Calculated properties

With HSE06@PBE, we obtain for antifluorite Mg2Ge (space group Fm-3m) a calculated smallest direct gap of 1.693 eV. Experimentally, it has a smallest direct gap of 1.64 eV (antifluorite, E0 transition at k = 0, tentative assignment, electroreflectance).
Calculations on Na2HgS2 (space group I4/mmm) with mBJ yield a calculated smallest direct gap of 3.091 eV.
With GGA-PBEsol, we obtain for AlN (-1% biaxial strain in the (0001) plane) a calculated smallest direct gap of 4.314 eV. When unstrained AlN (adamantine, P63mc) is measured, the band gap is 6.2 eV (300 K).
With GGA-PBE, we obtain for rhombohedral ordered In₀.₅Sc₀.₅N (space group R3m) (on the lattice of InAlN2) a calculated smallest direct gap of 1.762 eV.